Calculated properties

| crystal | theory | conduction band lineup (Al0.625Ga0.375As0.1875Sb0.8125 measured from In0.8125Al0.1875As) [eV] | valence band lineup (In0.8125Al0.1875As measured from Al0.625Ga0.375As0.1875Sb0.8125) [eV] | theoretical Eg(In0.8125Al0.1875As) [eV] | theoretical Eg(Al0.625Ga0.375As0.1875Sb0.8125) [eV] |
|---|---|---|---|---|---|
| InxAl1−xAs (x = 0.8125)–Al0.625Ga0.375As0.1875Sb0.8125 heterointerface, coherently strained to (001)-oriented In0.875Al0.125As | HSE06+SOC | 1.11 | -0.401 | 0.676 | 1.39 |